Simulation summary

PBEsol on HSE06 geometries run on 4H-SiC (#186), point defect Pd_{Si}, 4H polytype, charge state -2, S = 1, at the hexagonal Si site, approximately C_3v symmetry (remark: the ground state is unsure) finished: net spin on all the C atoms = 1.07 electrons, net spin on all the Pd atoms = 0.64 electrons, net spin on all the Si atoms = 0.29 electrons